DFT results

| Crystal | Symmetry | System | Theory | Remark | Result |
|---|---|---|---|---|---|
| Ca2RhPt3 | R-3m | neutral Rh vacancy, 24-atom cell | PBEsol | - | near-Fermi-level density of states (DOS, window half-width ≈ 0.4 eV) 0.551 states/eV per atom |
| hexagonal AuInYb | No. 189 | - | r2SCAN | - | calculated band-gap energy 0.0 eV |
| rhombohedral Al₉CaSr₄ | No. 166 | neutral Ca interstitial (Caᵢ), 28 atoms per supercell | r2SCAN | - | largest atomic shift in the host crystal 3.264 Å |
| wurtzite zinc selenide | - | Si dopant on a Zn site (SiZn), substitution level 1/18 | HSE06 | - | energy of substitution 3.2 eV |
| Cu4Al2InGaO8 | C2/m | - | r2SCAN | - | atomic volume 11 Å³/atom |
| monoclinic BiBr₅Sr₄ | No. 12 | - | r2SCAN | - | E_f -2.2 eV atom⁻¹ |
| SrSi2-type barium disilicide | - | Nb dopant on a Si site (NbSi), substitution level 1/16 | LDA | - | M_tot per cell 2.996 μB; maximum spin magnetic moment on a single atom 1.249 μB |
| wolframite-type MgWO4 | P2/c | Re substituting for Mg, 1 in 4 | PBEsol | - | M_tot per cell 1 μB; maximum spin magnetic moment on a single atom 0.561 μB |
| tetragonal Ag₂Ba₂F₂SeTe | No. 99 | neutral Ag-on-Se antisite (AgSe), 32 atoms per supercell | EV93 | doubtful | M_tot per cell 0.995 μB |
| triclinic BaBiIrO₆Sr | No. 1 | - | MACE-MPA-0 (machine-learned potential) | - | Hill shear modulus 34.54 GPa; aggregate Young's modulus Y (VRH) 94.33 GPa; Γ-point frequency of the computational cell's topmost phonon branch 582.9 1/cm; Poisson's ratio (Hill) 0.365; longitudinal wave speed c_L in a polycrystal 4.552 km s⁻¹; isotropic aggregate V_S 2.096 km s⁻¹ |
| tetragonal Br₂HTl | No. 140 | - | GLLB-SC | - | direction-averaged hole mass m_h (harmonic mean) 0.710 m₀ |
| (110) monoclinic Pb₄SSe₄Sn surface | No. 12 | 8.1 Å thick film | PBEsol | - | electron affinity 3.8 eV |